formula, space group, method, result
Y5Cu2Te2, Cmce, r2SCAN+rVV10, n(Y 4d) per atom summed over filled states 2.2; normalized first moment of the occupied Y 4d projected density of states about EF -1.94 eV; n(Cu 3d) per atom summed over filled states 9.6; normalized first moment of the occupied Cu 3d projected density of states about EF -3.21 eV; n(Te 5s) per atom summed over filled states 1.6; normalized first moment of the occupied Te 5s projected density of states about EF -12.41 eV
Ac2RuO6H, P21/c, DFT (r2SCAN), n(O 2p) per atom summed over filled states 4.7; barycentre of the filled part of the O 2p band referenced to the valence band edge Ev -2.60 eV; n(H 1s) per atom summed over filled states 0.3; barycentre of the filled part of the H 1s band referenced to the valence band edge Ev -6.53 eV
RbTlMgCl4, P21/m, r2SCAN+rVV10, n(Rb 4p) per atom summed over filled states 6.0; barycentre of the filled part of the Rb 4p band referenced to the valence band edge Ev -8.88 eV; n(Tl 6s) per atom summed over filled states 1.9; barycentre of the filled part of the Tl 6s band referenced to the valence band edge Ev -2.88 eV; n(Tl 6p) per atom summed over filled states 0.8; n(Cl 3p) per atom summed over filled states 5.7
TlDySiS4, P21/m, r2SCAN+rVV10, n(Tl 6s) per atom summed over filled states 1.9; barycentre of the filled part of the Tl 6s band referenced to the valence band edge Ev -3.68 eV; n(Tl 6p) per atom summed over filled states 0.8; n(Dy 5d) per atom summed over filled states 1.7; n(Si 3p) per atom summed over filled states 2.2; n(S 3p) per atom summed over filled states 4.7
CuTa2O6, Imm2, r2SCAN+U, n(Cu 3d) per atom summed over filled states 9.2; barycentre of the filled part of the Cu 3d band referenced to the valence band edge Ev -3.21 eV; n(Ta 5d) per atom summed over filled states 2.3; barycentre of the filled part of the Ta 5d band referenced to the valence band edge Ev -3.77 eV; n(O 2p) per atom summed over filled states 4.9; barycentre of the filled part of the O 2p band referenced to the valence band edge Ev -2.47 eV
Sc2CoCuSn2, P3m1, DFT (r2SCAN), n(Sn 5s) per atom summed over filled states 1.4; normalized first moment of the occupied Sn 5s projected density of states about EF -7.87 eV; n(Sn 5p) per atom summed over filled states 3.4; normalized first moment of the occupied Sn 5p projected density of states about EF -2.68 eV
Zr6MoIn, R-3, DFT (r2SCAN), n(Zr 4d) per atom summed over filled states 3.1; normalized first moment of the occupied Zr 4d projected density of states about EF -1.50 eV; n(Mo 4d) per atom summed over filled states 5.4; normalized first moment of the occupied Mo 4d projected density of states about EF -1.56 eV; n(In 5s) per atom summed over filled states 1.1; normalized first moment of the occupied In 5s projected density of states about EF -6.24 eV
CuSnSb2, I-42d, r2SCAN+rVV10, n(Cu 3d) per atom summed over filled states 9.7; normalized first moment of the occupied Cu 3d projected density of states about EF -3.02 eV; n(Sn 5s) per atom summed over filled states 1.4; normalized first moment of the occupied Sn 5s projected density of states about EF -7.59 eV; n(Sn 5p) per atom summed over filled states 2.4; n(Sb 5s) per atom summed over filled states 1.7
C10H4Cl5NO2S, P-1, r2SCAN+rVV10, n(C 2p) per atom summed over filled states 2.6; barycentre of the filled part of the C 2p band referenced to the valence band edge Ev -4.90 eV; n(H 1s) per atom summed over filled states 0.7; barycentre of the filled part of the H 1s band referenced to the valence band edge Ev -5.70 eV; n(O 2p) per atom summed over filled states 4.4; barycentre of the filled part of the O 2p band referenced to the valence band edge Ev -3.43 eV
YNi3AuB, P6/mmm, DFT (r2SCAN), n(B 2p) per atom summed over filled states 2.8; normalized first moment of the occupied B 2p projected density of states about EF -4.49 eV
orthorhombic lead bromide, -, r2SCAN+rVV10, n(Pb 6s) per atom summed over filled states 2.0; barycentre of the filled part of the Pb 6s band referenced to the valence band edge Ev -6.31 eV; n(Pb 6p) per atom summed over filled states 1.4; n(Br 4p) per atom summed over filled states 5.4; barycentre of the filled part of the Br 4p band referenced to the valence band edge Ev -1.39 eV
Ti5Al2Sb, I4/mcm, DFT (r2SCAN), n(Sb 5p) per atom summed over filled states 3.7; normalized first moment of the occupied Sb 5p projected density of states about EF -3.81 eV
Ca2IrPt3Ga4, P-4m2, DFT (r2SCAN), n(Ga 4p) per atom summed over filled states 2.3; normalized first moment of the occupied Ga 4p projected density of states about EF -3.58 eV
ZrNi6Sn, P4/mmm, DFT (r2SCAN), n(Zr 4d) per atom summed over filled states 3.3; normalized first moment of the occupied Zr 4d projected density of states about EF -3.10 eV; n(Ni 3d) per atom summed over filled states 8.9; normalized first moment of the occupied Ni 3d projected density of states about EF -1.92 eV; n(Sn 5s) per atom summed over filled states 1.5; normalized first moment of the occupied Sn 5s projected density of states about EF -8.70 eV
SrMg6In6, Immm, DFT (r2SCAN), n(In 5s) per atom summed over filled states 1.5; normalized first moment of the occupied In 5s projected density of states about EF -5.26 eV; n(In 5p) per atom summed over filled states 2.7; normalized first moment of the occupied In 5p projected density of states about EF -2.50 eV
ScTi2Mn9, R-3m, DFT (r2SCAN), n(Sc 3d) per atom summed over filled states 1.9; normalized first moment of the occupied Sc 3d projected density of states about EF -1.77 eV; n(Ti 3d) per atom summed over filled states 2.9; normalized first moment of the occupied Ti 3d projected density of states about EF -1.47 eV; n(Mn 3d) per atom summed over filled states 5.7; normalized first moment of the occupied Mn 3d projected density of states about EF -2.89 eV
U2Pd2Sn, P4/mbm, DFT (r2SCAN), n(Sn 5s) per atom summed over filled states 1.3; normalized first moment of the occupied Sn 5s projected density of states about EF -7.40 eV; n(Sn 5p) per atom summed over filled states 2.6; normalized first moment of the occupied Sn 5p projected density of states about EF -2.51 eV
BaCaIrGa, R3m, r2SCAN+rVV10, n(Ba 5p) per atom summed over filled states 6.0; normalized first moment of the occupied Ba 5p projected density of states about EF -14.16 eV; n(Ir 5d) per atom summed over filled states 8.4; normalized first moment of the occupied Ir 5d projected density of states about EF -2.48 eV; n(Ga 4s) per atom summed over filled states 1.5; normalized first moment of the occupied Ga 4s projected density of states about EF -6.86 eV
Sr3Hg2, P4/mbm, DFT (r2SCAN), n(Hg 5d) per atom summed over filled states 10; normalized first moment of the occupied Hg 5d projected density of states about EF -7.66 eV
La6Pd2N, P21/c, DFT (r2SCAN), n(La 5d) per atom summed over filled states 2.0; normalized first moment of the occupied La 5d projected density of states about EF -1.52 eV; n(La 4f) per atom summed over filled states 0.1; normalized first moment of the occupied La 4f projected density of states about EF -1.83 eV; n(Pd 4d) per atom summed over filled states 9.2; normalized first moment of the occupied Pd 4d projected density of states about EF -3.48 eV
EuYbSn, P63/mmc, DFT (r2SCAN), n(Eu 5d) per atom summed over filled states 1.5; normalized first moment of the occupied Eu 5d projected density of states about EF -1.99 eV; n(Eu 4f) per atom summed over filled states 6.9; normalized first moment of the occupied Eu 4f projected density of states about EF -0.46 eV; n(Yb 5d) per atom summed over filled states 1.6; normalized first moment of the occupied Yb 5d projected density of states about EF -2.47 eV
CaLa2Co9, R-3m, DFT (r2SCAN), n(La 5d) per atom summed over filled states 2.7; normalized first moment of the occupied La 5d projected density of states about EF -2.42 eV; n(La 4f) per atom summed over filled states 0.3; normalized first moment of the occupied La 4f projected density of states about EF -1.56 eV; n(Co 3d) per atom summed over filled states 7.8; normalized first moment of the occupied Co 3d projected density of states about EF -2.43 eV
C13H16ClCuN3O3, P-1, r2SCAN+rVV10, n(N 2p) per atom summed over filled states 3.6; barycentre of the filled part of the N 2p band referenced to the valence band edge Ev -5.57 eV; n(H 1s) per atom summed over filled states 0.6; barycentre of the filled part of the H 1s band referenced to the valence band edge Ev -5.84 eV; n(Cu 3d) per atom summed over filled states 9.3; barycentre of the filled part of the Cu 3d band referenced to the valence band edge Ev -2.22 eV
La3Rh2Ag2Si4, Immm, DFT (r2SCAN), n(La 5d) per atom summed over filled states 2.2; normalized first moment of the occupied La 5d projected density of states about EF -2.41 eV; n(La 4f) per atom summed over filled states 0.2; normalized first moment of the occupied La 4f projected density of states about EF -2.01 eV; n(Rh 4d) per atom summed over filled states 8.3; normalized first moment of the occupied Rh 4d projected density of states about EF -3.30 eV
hexagonal barium zirconium selenide, -, r2SCAN+rVV10, n(Ba 5p) per atom summed over filled states 6.0; normalized first moment of the occupied Ba 5p projected density of states about EF -13.57 eV; n(Zr 4d) per atom summed over filled states 2.8; n(Se 4p) per atom summed over filled states 4.8; normalized first moment of the occupied Se 4p projected density of states about EF -2.44 eV
ErReB4, Pbam, DFT (r2SCAN), n(Er 5d) per atom summed over filled states 2.1; normalized first moment of the occupied Er 5d projected density of states about EF -4.46 eV; n(Re 5d) per atom summed over filled states 5.7; normalized first moment of the occupied Re 5d projected density of states about EF -3.76 eV; n(B 2p) per atom summed over filled states 2.5; normalized first moment of the occupied B 2p projected density of states about EF -5.17 eV
BaSrIn2Sn2, P63/mmc, DFT (r2SCAN), n(Ba 5p) per atom summed over filled states 5.9; normalized first moment of the occupied Ba 5p projected density of states about EF -13.96 eV; n(In 5s) per atom summed over filled states 1.3; normalized first moment of the occupied In 5s projected density of states about EF -5.78 eV; n(In 5p) per atom summed over filled states 2.3; normalized first moment of the occupied In 5p projected density of states about EF -2.77 eV
VIrGe, F-43m, DFT (r2SCAN), n(Ge 4p) per atom summed over filled states 3.1; barycentre of the filled part of the Ge 4p band referenced to the valence band edge Ev -3.34 eV
Mg6GaBi, Amm2, DFT (r2SCAN), n(Bi 6p) per atom summed over filled states 4.3; normalized first moment of the occupied Bi 6p projected density of states about EF -3.48 eV
BaZnGaAl2, I4mm, DFT (r2SCAN), n(Ba 5p) per atom summed over filled states 5.9; normalized first moment of the occupied Ba 5p projected density of states about EF -13.31 eV; n(Zn 3d) per atom summed over filled states 9.9; normalized first moment of the occupied Zn 3d projected density of states about EF -7.42 eV; n(Ga 4s) per atom summed over filled states 1.3; normalized first moment of the occupied Ga 4s projected density of states about EF -6.20 eV
FrGeAt3, R3m, r2SCAN+rVV10, n(Ge 4s) per atom summed over filled states 1.9; barycentre of the filled part of the Ge 4s band referenced to the valence band edge Ev -7.55 eV; n(Ge 4p) per atom summed over filled states 2.1; barycentre of the filled part of the Ge 4p band referenced to the valence band edge Ev -3.69 eV; n(At 6p) per atom summed over filled states 5.3; barycentre of the filled part of the At 6p band referenced to the valence band edge Ev -2.23 eV
SrFe(PO4)2, P-1, r2SCAN+U, n(Fe 3d) per atom summed over filled states 5.6; barycentre of the filled part of the Fe 3d band referenced to the valence band edge Ev -5.76 eV; n(P 3p) per atom summed over filled states 1.0; barycentre of the filled part of the P 3p band referenced to the valence band edge Ev -5.01 eV; n(O 2p) per atom summed over filled states 5.0; barycentre of the filled part of the O 2p band referenced to the valence band edge Ev -2.93 eV